Simulation summary

thermal atomic layer deposition of Rh on Rh(111) from RhH(PF₃)₄ and O₂, with RhH(PF₃)₄ dosed first (doses: 10 Pa for 2 s then 100 Pa for 10 s, with 5 s purges) was studied in a mean-field microkinetic model on r2SCAN+rVV10//rev-vdW-DF2 (worse than guessing on published processes) (remark: this model missed its lab check; the slab's lower magnetic state isn't used; unlimited, CVD-like growth from an endless supply of gas, with solid Rh2P favoured), where its net Rh growth per cycle at 100 °C equals 3.2 atoms/nm².